monoclinic FeNbO4 (space group No. 12) by r2SCAN+U -> electron effective mass along [010] 2.8 mₑ, effective electron mass at 25° to the ab-plane normal 3.3 mₑ, electron effective mass along a direction 25° from [100] 9.6 mₑ
CmIO5 (space group C2/c) by DFT-r2SCAN -> electron effective mass m* parallel to the reciprocal axis a* 0.35 mₑ, electron effective mass along [010] 0.56 mₑ, electron effective mass along [001] 0.84 mₑ